First-principles data

the reaction CH3OH* → CH3* + OH* on Al-terminated D023-ZrAl3(110) | harmonic transition-state theory on RPBE//rev-vdW-DF2 (remark: a lower path, on which other bonds change too, may exist) | log10 of the forward rate constant in s⁻¹ at 200 °C: 0.1 | log10 of the forward rate constant in s⁻¹ at 300 °C: 2.4 | log10 of the forward rate constant in s⁻¹ at 400 °C: 4.0 | log10 of the site-normalized backward rate constant in s⁻¹ at unit coverages, 300 °C: -13.8 | log10 of the reaction probability per gas-surface collision at 300 °C: -11.2
zinc-blende gallium(III) arsenide, Hf incorporated on the Ga sublattice (Hf_{Ga}), most stable geometry for each charge state | DD-r2SCAN | defect relaxation volume for q = 0: 12.6 Å^3 | (dE_f/dε_∥)_min over orientations, (001) biaxial strain, tension positive, q = 0: -77 meV/% | maximum dE_f/dε over defect orientations for biaxial tensile strain in the (001) plane, charge state 0: -49 meV/% | lowest slope of formation energy vs. tensile strain among defect orientations, uniaxial stress along [110], charge 0: -38 meV/% | highest slope of formation energy vs. tensile strain among defect orientations, uniaxial stress along [110], charge 0: -24 meV/%
Si(CH3)F2–OSiH3 + HF2⁻(aq) (Si–O cleavage, low-k SiCOH cluster model), plus 3 explicit H2O, etchant conc. 1 M, proceeding associatively on a path other than the lowest found | r2SCAN-D4/SMD//B3LYP-D4 (remark: this method missed its lab check; the vibrations don't confirm a saddle) | free energy of activation ΔG_act (25 °C, max. rise from reactants or any prior minimum): 47.3 kJ mol⁻¹
amorphous Ga-Zn mixed oxide with a molar Ga-to-Zn ratio of 5:1, O atom (bonded to 2 Ga and 1 Zn; 3.60 Å from the defect) at interstitial H (charge -1; as H on metal; nearest metals Ga at 1.6 Å, Zn at 2.0 Å, Ga at 3.1 Å, Zn at 3.1 Å and Zn at 3.2 Å) | r2SCAN (remark: such values missed their lab check; a learned potential made the glass; usually not the lowest form at this charge; includes a lasting rearrangement of the glass) | C_Q(¹⁷O): 5.22 MHz | asymmetry η_Q of the quadrupole coupling tensor: 0.55
HfSiO4 in I41/amd, B on Si's site next to a vacancy of O, charge +2, spin 1/2, about Cs symmetry, nucleus: B with 3 O at 1.34 to 1.41 Å, part of the defect, 1.41 Å from the atom with the most spin | HSE06 (remark: in a test radical the isotropic part was over 25% off the all-electron value) | isotropic component of the boron-11 hyperfine interaction: -27.0 MHz | ¹¹B anisotropic hyperfine constant b (A∥ = a + 2b): 4.57 MHz
theta-aluminum oxide, interstitial N (N_{i}) diffusion, path: the lowest for long-range travel along one line, charge -3 | HSE06 (remark: not checked against measurements) | migration energy ΔE_m: 1.45 eV
α-calcium fluoride, Rh incorporated on the Ca sublattice (Rh_{Ca}) | DD-RSH-CAM (remark: a further charge may be stable; the carriers may be the host's own; a charge may not be stable) | most positive thermodynamically stable charge state: 3 e
short-circuited TiN(111)/AlN(0001)/TiN(111) capacitor with a wurtzite film and Ti-terminated electrodes, 8 cation planes thick, rock-salt TiN strained to fit the film, abrupt single-domain model, with 1 N added for each outermost cation at its top interface, at the top electrode | RPBE on r2SCAN+rVV10 geometries (remark: the same calculation in r2SCAN+rVV10 missed its lab check; an electrode reconstructed; includes any change in the interface's bonding) | ferroelectric modulation of the electron barrier height (polarisation away from minus towards the electrode): 0.68 eV
decomposition of adsorbed SiH(CH3)3 to adsorbed SiH(CH3)2 and adsorbed CH3 on Ir(111) with 7.8 preadsorbed Cl atoms per nm², surface cell area 1.03 nm² | optB88-vdW//rev-vdW-DF2 (remark: the same calculation in rev-vdW-DF2 missed its lab check on clean surfaces' barriers; the saddle has no imaginary mode on a rigid slab; the layer rearranges into a higher form than its reference, and a lower one may exist; the search may have missed a lower arrangement of the layer; the saddle is mainly another motion than the bond's breaking) | transition-state energy relative to the adsorbed reactant: 2.60 eV | energy of the activated complex relative to the reactant in the gas phase: 2.17 eV | difference in gas-referenced transition-state energy between the covered and clean surfaces (covered − clean): 1.65 eV
amorphous In-Ga mixed oxide with a molar In-to-Ga ratio of 3:1, Ga atom (bonded to 5 O; 3.44 Å from the defect) at interstitial H (charge -1; as a hydroxyl; nearest metals Ga at 2.3 Å, Ga at 2.4 Å, In at 2.8 Å, In at 3.0 Å and In at 3.1 Å) | HSE06 on r2SCAN geometries (remark: such values missed their lab check; a learned potential made the glass; it may ionize in a larger cell; metals trap two of the electrons, and in HSE06 such forms are almost never as stable as charge +1) | ⁷¹Ga NMR quadrupolar coupling parameter C_Q: 11.7 MHz
monoclinic hafnia in No. 14, defect pair of Ta incorporated on the Hf sublattice and Y incorporated on the Hf sublattice (Ta_{Hf}–Y_{Hf}), charge -1, spin 1/2, about C1 symmetry, nucleus: Y with 7 O at 2.17 to 2.36 Å, part of the defect, 3.31 Å from the atom with the most spin | PBEsol on HSE06 geometries | spin-up minus spin-down electron count in the atom's Voronoi cell: 0.002 electrons
a regular O atom near the interface of SiO2 on Si0.75Ge0.25(001) strained to Si, 0.5 Å into the amorphous SiO2 from interface 1, total charge +1, reaction: H in a bond of the channel → H on the interface's O | HISS + transition-state theory with a kT/h prefactor (remark: one path at one site in one model; the reactants have a lower arrangement; not checked against measurements) | log10(k_f/s⁻¹) with zero-point energy correction at 125 °C: -6.4 | log10(k_f/s⁻¹) with zero-point energy correction at 400 °C: 1.7
amorphous In-Zn mixed oxide with a molar In-to-Zn ratio of 2:1, O atom (bonded to 3 In at 2.04 to 2.06 Å), sample 7, generated by quenching, no defect introduced | r2SCAN (remark: such values missed their lab check; a learned potential made the glass) | C_Q(¹⁷O): 4.87 MHz | asymmetry η_Q of the quadrupole coupling tensor: 0.53
diniobium nitride in No. 162, added Zn atom, occupying a N site after displacing its N atom | r2SCAN | q_Bader(Zn): -1.07 e | atomic magnetic moment of zinc: 0 μB | relaxation volume: 17.1 Å^3 | shortest Zn-Nb interatomic distance: 2.37 Å | shortest Zn-N interatomic distance: 2.72 Å
dissociation of adsorbed cyclo[CH2CH2CH2CH2CH2CH] into adsorbed cyclo[CH2CH2CH2CH2CHCH] and adsorbed H on the Mo/Si-terminated tetragonal MoSi2(110) slab | optB88-vdW//rev-vdW-DF2 (remark: not checked against measurements) | reaction energy with each species adsorbed separately: 0.01 eV
OH-terminated amorphous InGaZnO4 (6.9 OH nm⁻²), band of the bend of OH bonded to Ga and In (the higher in wavenumber of 2 such; one mode per cell) at the reacting site before the step O-H* + Si2Cl6 → O-Si(SiCl3)Cl2* + HCl (SiCl3 = trichlorosilyl), cell area 1.2 nm² | r2SCAN+rVV10 (remark: not checked against measurements; one small patch, and a learned potential made the glass) | IR intensity per cell from the dynamic dipole normal to the surface: 8.0 km/mol
rutile TiO2, clean (110) surface, ordered monolayer of the amine C12H27N (R-NH2 → RNH2*, R = dodecyl), coverage 2.61 molecules nm⁻², 1 per surface cell | optB88-vdW on rev-vdW-DF2 geometries (remark: this kind of calculation missed its lab check; sensitive to the slab's thickness; such changes were mostly too negative) | work function shift ΔΦ on coating (vacuum-level step, excluding band bending): -1.87 eV
TS1 for Zr–O cleavage by HF in the ZrO2 cluster model Zr(OH)3-OZr(OH)3 in aqueous solution, 2 further explicit waters, etchant at 1 mol/L, a path on which the metal first binds the new group; at this point: Zr-F forms | ωB97M-V/SMD//B3LYP-D4 | WBI of the Zr–O bond to the leaving group: 0.93 | IAO charge on the central Zr atom: 1.82 e | charge of the departing O atom in the intrinsic atomic orbital basis: -0.82 e | Zr-F WBO (bond being formed): 0.05
elementary step CH3NH2* + * → CH3NH* + H* on Pt(111) | harmonic transition-state theory on RPBE//rev-vdW-DF2 | log10 of the forward rate constant in s⁻¹ at 200 °C: 0.9 | log10 of the forward rate constant in s⁻¹ at 300 °C: 3.0 | log10 of the forward rate constant in s⁻¹ at 400 °C: 4.6 | log10 of the site-normalized backward rate constant in s⁻¹ at unit coverages, 300 °C: 8.6 | log10 of the reaction probability per gas-surface collision at 300 °C: -8.8
bare Si0.5Ge0.5(100) slab with surface dimers buckled in a p(2 × 2) pattern, N atom (bonded to 2 C and Hf; one of 2 alike) of intact adsorbed HfCp(NMe2)3, coverage 0.82 × 10¹⁴ cm⁻² | r2SCAN on r2SCAN+rVV10 geometries (remark: one random arrangement of the alloy; partly dissociated, with a bond stretched by over 18%; at best metastable, as a reacted form is lower) | ground-state partial charge on N from Bader analysis: -1.30 e | Bader charge on N in the core-hole state, including the charge of the hole: -1.21 e | change in adsorbate Bader electron population from the ground state to the core-hole state (overestimates electron transfer): 0.19 | CLS_max − CLS_min for N 1s over like atoms (initial state): 0.06 eV
tetragonal (P42/nmc) Hf0.5Zr0.5O2 with Ba on 3.12% of the cation sites and Ta on 6.25% of the cation sites, stress-free, one quasi-random Zr15Hf14Ta2BaO64 cell | r2SCAN+rVV10 (remark: not checked against measurements; the tetragonal cell is distorted, and is tetragonal only on average) | ε_∞ (mean): 4.90
(101) surface of α-cristobalite SiO2 with 4.9 Q³ silanols per nm², reaction O-InMe2* + H → O-InMe* + CH4 (ligand's removal by a hydrogen atom; following O-H* + InMe3 → O-InMe2* + CH4; the grafted In is bonded to one O and one OH of the surface), 1.63 nm² supercell | HSE06-D3(BJ)//r2SCAN+rVV10 with a CCSD(T) cluster correction (remark: not checked against measurements; an electron probably moves, or a bond changes, on adsorption; the surface has already gained unpaired spins) | reactant adsorption energy (negative if bound): -0.27 eV
wurtzite ZnO in P63mc, Cu on Zn's site next to Li on Zn's site, charge -1, spin 1/2, about Cs symmetry, nucleus: Cu with 4 O at 1.86 to 2.02 Å, part of the defect and with the most spin | r2SCAN on HSE06 geometries (remark: not checked against measurements) | e²Qq/h for ⁶³Cu: -122 MHz
interstitial H near the Ge(001)/SiO2 interface, d = 1.0 Å from interface 2 into the a-SiO2, q = +1: bonded to 1 O, q = -1: bonded to 1 Ge, Fermi level at the valence-band maximum of Ge, relative to H2 molecules | HISS (remark: one site in one model; the H stays a proton, with its electrons on the stack's own atoms; not checked against measurements) | defect formation energy in charge state 0: 1.17 eV
the product complex of the gas-phase ligand exchange HfF4 + SiH2I2 → HfF3I + SiH2FI, singlet | ωB97M-V//ωB97X-D3(BJ) (remark: not checked against measurements) | enthalpy at 298 K with respect to the infinitely separated reactants: -53.4 kJ mol⁻¹
amorphous Ga-Zn mixed oxide with a molar Ga-to-Zn ratio of 1:1, O atom (neighbours Ga at 1.83 Å (which has 4 O), Zn at 1.88 Å (3 O), Zn at 1.95 Å (4 O)), sample 3, generated by quenching, no defect introduced | HSE06 ΔSCF on r2SCAN geometries (remark: not checked against measurements; a learned potential made the glass) | O 1s binding energy relative to the average for oxygen in the defect-free film: -0.10 eV
Ga vacancy near the interface of Si3N4 on the polar faces of Al0.25Ga0.75N, 3.9 Å into the Al0.25Ga0.75N from interface 2, the N face, (000-1), of Al0.25Ga0.75N against Si3N4, at a site bonded to 4 N, Fermi level at the VBM of Al0.25Ga0.75N, against α-Ga | r2SCAN (remark: one site in one model; the defect moves or rebonds away from this site; not converged with the cell's size; not checked against measurements) | defect formation energy in charge state -3: 12.00 eV
bare Mo(110), ordered monolayer of the thiol C6HF5S (R-SH → RS* + ½ H2, R = pentafluorophenyl) | optB88-vdW on rev-vdW-DF2 geometries (remark: not checked against measurements; a small difference, which magnifies errors) | reaction energy per additional molecule as coverage goes from 3.58 to 4.09 nm⁻² (negative if favourable): -2.7 eV
step Ti(c-CCHCHCHCH)Cl3(ad) → TiCl3(ad) + c-CCHCHCHCH(ad) at the Si/Ti-terminated (0001) face of Ti5Si3 | harmonic transition-state theory on optB88-vdW//rev-vdW-DF2 (remark: the same calculation in rev-vdW-DF2 missed its lab check on barriers; a bond is so stretched that an adsorbate may be little more than its pieces; the program warned about an electronic state) | log10 of the forward rate constant in s⁻¹ at 200 °C: 9.3 | log10 of the forward rate constant in s⁻¹ at 300 °C: 10.0 | log10 of the forward rate constant in s⁻¹ at 400 °C: 10.4
a-In–Ga–Zn–O with cation ratio In:Ga:Zn = 2:1:3, In atom (bonded to 6 O; 3.49 Å from the defect) at interstitial H (charge -1; as H on metal; nearest metals Zn at 1.6 Å, Zn at 1.7 Å, Zn at 2.8 Å, Zn at 2.8 Å and Ga at 3.0 Å) | r2SCAN (remark: such values missed their lab check, which had only other elements; a learned potential made the glass; usually not the lowest form at this charge; the sign means little, as η is near 1) | ¹¹⁵In quadrupole coupling C_Q (eQV_zz/h): -212 MHz | asymmetry η_Q of the quadrupole coupling tensor: 0.91
4H-silicon carbide, defect pair of F incorporated on the C sublattice and F at an interstitial site (F_{C}–F_{i}), k configuration on the C sublattice, M(q = +2) = 0 μ_B, M(q = +1) = 1 μ_B | DD-r2SCAN (remark: such values missed their lab check) | reorganization energy in charge state +2, from the optimized geometry of charge state +1: 0.18 eV | Huang–Rhys factor S for relaxation in charge state +2 from the geometry of charge state +1: 2.4 | effective phonon energy ħΩ in charge state +2, along the +2/+1 configuration coordinate: 53 meV | reorganization energy in charge state +1, from the optimized geometry of charge state +2: 0.17 eV | Huang–Rhys factor S for relaxation in charge state +1 from the geometry of charge state +2: 2.3 | effective phonon energy ħΩ in charge state +1, along the +2/+1 configuration coordinate: 50 meV
adsorbate-free GaN(10-10), ordered monolayer of the phosphonic acid C12H24F3O3P (R-PO(OH)2 → RPO3H* + H*, R = 12,12,12-trifluorododecyl, H* on a surface anion), coverage 3.04 molecules nm⁻², 1 per surface cell | BEEF-vdW on rev-vdW-DF2 geometries (remark: not checked against measurements; protons moved, so the layer isn't quite the equation's product) | grafting energy per molecule from the vapour onto the ungrafted surface (favourable when negative): -5.69 eV